formula; symmetry; case; theory; energy of substitution [eV]
tetragonal SnHg₃Se₄; I-42m; substitutional Al on the Sn site (AlSn), on 1 of 4 sublattice sites; GGA-PBEsol; -1.0